First-principles data

When TiPd2Zn in P4/mmm is calculated with vdW-DF-cx, the formation enthalpy is -0.61 eV atom⁻¹. When MoPdNi2Ge2 in P4mm is calculated with SCAN (remark: doubtful: it includes the strain energy of another functional's geometry), the formation enthalpy is -0.27 eV atom⁻¹. We ran DFT (LDA) on Hg2Cd2S3Te in R3m (remark: doubtful: it includes the strain energy of another functional's geometry) and found that its formation enthalpy is -0.37 eV atom⁻¹. We ran WC on RbKSe in P42/mmc (remark: doubtful: it includes the strain energy of another functional's geometry) and found that its formation enthalpy is -1.07 eV atom⁻¹.